First-principles data

LAK on r2SCAN geometries predicts that rhombohedral InGaZnO$_{4}$ (R3m) with Re substituting for 11.1% of the Ga (1.4×10²¹ dopants per cm³) (periodically doped crystal, Ga and Zn segregated by layer, neutral dopants in a C$_{s}$ configuration, cell held at the pristine r2SCAN size and shape, no spin-orbit interaction) (remark: not checked against measurements; another form is close in energy, and other methods may prefer it) has a computed mean energy of the majority-spin Re d level in the gap (above the valence band edge) of 1.31 eV, a computed bottom of the majority-spin Re d level in the gap (above the valence band edge) of 1.07 eV, a computed top of the majority-spin Re d level in the gap (above the valence band edge) of 1.49 eV, a filling of the majority-spin Re d level in the gap of 100 % and a share on Re of the majority-spin Re d level in the gap of 64 %.